Q: What does LDA on r2SCAN+rVV10 geometries give for an isolated TiO₂(110) slab of 8 cation layers cleaved from bulk anatase (I41/amd) (zero adsorbate coverage) (remark: not checked against measurements; these methods wrongly put other TiO2 phases below rutile)?
A: The excess energy over the rutile-type (P42/mnm) bulk crystal is 522.5 meV per cation and the ΔE_bulk of the parent crystal vs. rutile (P42/mnm) is -35.8 meV per cation.